{"formula": "TiIr2", "sg": "Fd-3m", "xc": "HSE06", "remark": "without LO-TO splitting", "highest zone-center phonon frequency [cm-1]": 288}
{"formula": "CaMgMnGa2", "sg": "P4/mmm", "xc": "PET-OMat-S (machine-learned potential)", "remark": "without LO-TO splitting", "highest zone-center phonon frequency [cm-1]": 429}
{"formula": "CaZn2O3", "sg": "I-4m2", "xc": "rigid-ion Morse (force field)", "remark": "without LO-TO splitting", "highest zone-center phonon frequency [cm-1]": 611}
{"formula": "ordered CoGa0.2Al0.8", "sg": "P4/mmm", "xc": "PET-OMat-S (machine-learned potential)", "remark": "without LO-TO splitting", "highest zone-center phonon frequency [cm-1]": 393}